GeAs2 (Pbam, orthorhombic)
functional: r2SCAN+D3(BJ)-ATM
mean electron effective mass: 0.18 electron masses

Nb2Ti3C5 (C2/m, monoclinic), (110) surface, 8.7 Å film
functional: DFT-LDA
remark: doubtful: it includes the strain energy of another functional's geometry
surface energy: 4.08 J/m²

NpOS (P4/nmm, tetragonal)
functional: HSE12s
remark: doubtful
calculated band gap: 0.00 eV

Ta4GaTe2Se2S4 (Imm2, orthorhombic)
functional: DFT (PBEsol)
remark: doubtful: the cell and its end members may not have kept one structure
energy of mixing from Ta4GaTe4S4 and Ta4GaSe4S4 in the F-43m structure: 8.137 meV/atom

ZrPdAg (P63/mmc, hexagonal), (11-20) surface, 4.7 Å film
functional: HSE06 hybrid DFT
remark: doubtful
work function: 4.17 eV

Zn2InMg (P-1, triclinic)
functional: r2SCAN meta-GGA
lattice constant a: 3.250 Å
lattice constant b: 4.814 Å
lattice constant c: 5.210 Å
density: 5.926 g/cm³
mean distance to the nearest neighbour: 2.770 Å
mean distance from In to its 12 nearest neighbours: 3.037 Å

Lu2Te3 (Fddd, orthorhombic), (001) surface, 12.6 Å film
functional: HSE06 hybrid DFT
surface energy: 0.36 J/m²

ordered Sr0.75Ca0.25FeO3 (P4/mmm, tetragonal), Zn atom occupying a Fe lattice site, 1 in 8
functional: r2SCAN+rVV10
remark: doubtful: it includes the strain energy of another functional's geometry
substitution energy: 1.41 eV